First-principles data

Q: What does DFT (LDA) give for an atomically thin sheet of rhombohedral ScSbSeTe2 (R3m, #160) (1L nanosheet) (remark: doubtful: it includes the strain energy of another functional's geometry)?
A: The formation energy from the elements is -0.7 eV atom⁻¹.